* Si7C7H4 (Amm2): HSE06 hybrid DFT calculated direct band gap 2.76 eV
* Ca9Y2O12 (C2/m): HSE06 hybrid DFT calculated direct band gap 5.05 eV, ρ_calc 3.64 g/cm3, E_hull (compound itself excluded from the hull) 46 meV per atom
* NiSi5P4 (I-4): HSE06 hybrid DFT calculated direct band gap 1.37 eV
* InGaO3 (R-3): HSE06 hybrid DFT calculated direct band gap 3.62 eV, calculated SOC-corrected band gap 3.46 eV, ρ_calc 6.97 g/cm3, E_hull (compound itself excluded from the hull) 59 meV per atom; vs expt.: InGaO3 (β-Ga2O3 type, C2/m): band gap = 3.3 eV (approximate)
* Al2SnS4 (Pccn): HSE06 hybrid DFT calculated direct band gap 2.95 eV
* NiTiF8 (Imm2): HSE06 hybrid DFT calculated direct band gap 3.58 eV
* BiCdO2Cl (P4mm): HSE06 hybrid DFT calculated direct band gap 3.97 eV
* MgCdBe2S4 (Pc): HSE06 hybrid DFT calculated direct band gap 4.08 eV